LAK with a full core hole on r2SCAN geometries run on amorphous gallium-zinc oxide (5:1 Ga:Zn), O atom (of a hydroxyl; neighbours Ga at 1.83 Å (which has 4 O), Ga at 2.06 Å (5 O); H at 0.973 Å; 0.97 Å from the defect) at interstitial H (charge +1; as a hydroxyl; nearest metals Ga at 2.4 Å, Zn at 2.6 Å, Ga at 2.6 Å, Zn at 3.1 Å and Ga at 3.1 Å), 1 eV broadening, energy scale calibrated to ZnO's measured peak (remark: not checked against measurements; a learned potential made the glass; includes a lasting rearrangement of the glass) finished: O K-edge absorption intensity at the top of peak 1 of 3 (as a cross section) = 1.61 Mb, peak absorption cross section at the oxygen K edge (2nd peak out of 3) = 0.66 Mb, σ_peak (O K-edge XAS, peak 3 of 3) = 0.75 Mb